Computed values

Si vacancy with added H near the interface of HfO2/SiO2 on Si(001), distance from interface 1 3.0 Å, within Si, upper (001) face adjoining SiO2 by hybrid DFT (HSE06) (remark: one site in one model; a nearby site is lower; a lower state of another sort isn't counted; not checked against measurements) => passivation reaction energy referenced to molecular H2 (E_F at Si mid-gap, negative = exothermic) -1.01 eV
Ga dangling bond with three N back-bonds plus an added H atom near the interface between HfO2 and GaN(0001), at a depth of 0.7 Å in GaN, measured from interface 1 between its Ga face (0001) and HfO2 by DFT (r2SCAN) (remark: one site in one model; a lower structure may be missing; not checked against measurements) => energy of reaction for passivation, with the atomic chemical potential fixed by H2 molecules and E_F at the centre of the GaN band gap (negative if energy is released) -0.20 eV
As on Ga's site with added H near the interface of Al2O3 on As-terminated In0.5Ga0.5As(001), 2.3 Å into the In0.5Ga0.5As from interface 1, the upper As-terminated (001) face of In0.5Ga0.5As against Al2O3 by DFT (r2SCAN) (remark: one site in one model; not checked against measurements) => energy of reaction for passivation, with the atomic chemical potential fixed by H2 molecules and E_F at the centre of the In0.5Ga0.5As band gap (negative if energy is released) -0.12 eV
Si vacancy with added 3 H near the interface of pseudomorphic Si0.75Ge0.25 on Si(001), 3.4 Å from interface 1 on the Si0.75Ge0.25 side by HISS (remark: one site in one model; a nearby site is lower; a lower state of another sort isn't counted; not checked against measurements) => energy of reaction for passivation, with the atomic chemical potential fixed by H2 molecules and E_F at the centre of the Si0.75Ge0.25 band gap (negative if energy is released) -2.70 eV